RbKCu2O4 (Amm2, No. 38), biaxially strained by +1.6% in the (001) plane / MACE-MPA-0+D3(BJ) (machine-learned potential) (remark: doubtful: it relaxed to a cell whose proportions differ from the given one's by over 8%) / volume 18.5 Å³ per atom
SnW2MoS8 (P3m1, No. 156) / rev-vdW-DF2 / density of states within about 0.4 eV of the Fermi level 0.075 states/eV per atom